First-principles data

| crystal | system | theory | remark | a lattice parameter [Å] | b-axis length [Å] | cell length c [Å] |
|---|---|---|---|---|---|---|
| Hf0.5Zr0.5O2 in the polar orthorhombic Pca2_1 structure with Al replacing 3.12% and Gd replacing 3.12% of the cations, charge-balanced by vacancies on 1.56% of the O sites | relaxed lattice parameters and positions (zero stress), one Hf15Zr15AlGdO63 SQS, no configurational averaging | HSE06 | not checked against measurements | 5.269 | 5.057 | 5.091 |